{"formula": "Hf1 O8 Ti3", "sg": "C222", "xc": "r²SCAN", "lattice parameter a [angstrom]": 5.415, "b lattice parameter [angstrom]": 9.851, "c lattice constant [angstrom]": 5.422}
{"formula": "spinel Ge₃N₄", "case": "C_{N}, 1 in 16", "xc": "PBE", "lattice parameter a [angstrom]": 8.341, "mean distance between the dopant and its 4 nearest neighbours [angstrom]": 2.006, "ΔV_atom/V_atom [%]": 0.985}
{"formula": "Pt1 Se1 Te1", "sg": "P3m1", "case": "Cr_{Pt}, 1 in 9", "xc": "rev-vdW-DF2", "lattice parameter a [angstrom]": 3.916, "c lattice constant [angstrom]": 5.128, "mean distance between the dopant and its 6 nearest neighbours [angstrom]": 2.597, "ΔV_atom/V_atom [%]": 0.211}
{"formula": "Hg1 Mn1 O3", "sg": "Pm3̄m", "case": "Ag_{Hg}, 12.5% Ag", "xc": "PBE", "lattice parameter a [angstrom]": 3.797, "mean distance between the dopant and its 12 nearest neighbours [angstrom]": 2.731, "ΔV_atom/V_atom [%]": -0.540}
{"formula": "Se5 Te1", "sg": "P1", "case": "P_{Se} (site 3 of 5), 1 in 25", "xc": "PBEsol", "lattice parameter a [angstrom]": 4.125, "b lattice parameter [angstrom]": 6.543, "c lattice constant [angstrom]": 6.617, "ΔV_atom/V_atom [%]": -1.812}
{"formula": "Pd5Ni", "sg": "P-3m1", "case": "Cd substituting for Pd (site 1 of 3), 1 in 20", "xc": "PBE", "lattice parameter a [angstrom]": 2.776, "c lattice constant [angstrom]": 13.37, "mean distance between the dopant and its 12 nearest neighbours [angstrom]": 2.811, "ΔV_atom/V_atom [%]": 1.011}
{"formula": "Al2 In1 N4 Y1", "sg": "P2/m", "xc": "PBEsol", "lattice parameter a [angstrom]": 5.343, "b lattice parameter [angstrom]": 3.144, "c lattice constant [angstrom]": 5.443, "D_calc [g/cc]": 6.016, "mean NN distance [angstrom]": 2.137, "avg. distance from In to its 6 NNs [angstrom]": 2.316}
{"formula": "In3 S2 Sb1 Se4", "sg": "Cm", "case": "As_{Se} (site 4 of 4), 25% As", "xc": "PBE+D3(BJ)", "lattice parameter a [angstrom]": 6.844, "b lattice parameter [angstrom]": 3.909, "c lattice constant [angstrom]": 18.38, "mean distance between the dopant and its 3 nearest neighbours [angstrom]": 2.694, "ΔV_atom/V_atom [%]": -2.110}